| crystal | case | functional | remark | 2D in-plane polarization Pin [pC/m] | cation effective charge over the full polar displacement [e] |
|---|---|---|---|---|---|
| two-dimensional SnSe monolayer with the SnS-type lattice | +4% zigzag strain, transverse lattice parameter fixed, optimized from a polar starting geometry | HSE06 on r²SCAN+rVV10 geometries | not checked against measurements | 289 | 4.4 |
| SnS-type monolayer SnS | biaxial strain of +1%, optimized from a polar starting geometry | HSE06 on r²SCAN+rVV10 geometries | not checked against measurements | 348 | 4.2 |